DFT results

Ge vacancy near the SiO2/Si0.5Ge0.5(001) interface (Si0.5Ge0.5 strained to Si), z = 2.0 Å into Si0.5Ge0.5, with z = 0 at interface 2, site surrounded by 1 Ge and 3 Si nearest neighbours; HSE (remark: one site in one model; a metastable level; the defect moves or rebonds away from this site; a nearby site is lower; a lower state of another sort isn't counted; includes a wider rearrangement of the stack; its rebonding leaves an atom further out short of a bond; not converged with the cell's size; this method missed its lab check); transition level above valence band of Si0.5Ge0.5 (-2/-3): 0.66 eV; transition level below conduction band of Si0.5Ge0.5 (-2/-3): 0.08 eV; transition level above valence band of amorphous SiO2 (-2/-3): 5.34 eV; transition level below conduction band of amorphous SiO2 (-2/-3): 2.14 eV
V_Si near the interface of Si0.5Ge0.5 grown pseudomorphically on Si(001), depth 4.8 Å in Si (interface 1), site coordinated by 4 Si; HSE (remark: one site in one model; one charge is only metastable; a nearby site is lower; a lower state of another sort isn't counted; this method missed its lab check); transition level above valence band of Si0.5Ge0.5 (+2/+1): -0.39 eV; transition level below conduction band of Si0.5Ge0.5 (+2/+1): 1.12 eV; transition level above valence band of Si (+2/+1): 0.13 eV; transition level below conduction band of Si (+2/+1): 1.00 eV
O interstitial near the interface between HfO2/SiO2 and Si0.5Ge0.5(001) strained to Si, 0.8 Å into the amorphous SiO2 from interface 1, the upper (001) face of Si0.5Ge0.5, bound to 2 silicon atoms in charge 0 and 2 in charge -2; r²SCAN (remark: one site in one model; one charge is only metastable; includes a wider rearrangement of the stack; its rebonding leaves an atom further out short of a bond; not converged with the cell's size; its depth differs with its charge; the same calculation in HSE06 missed its lab check); transition level above valence band of Si0.5Ge0.5 (-1/-2): 0.57 eV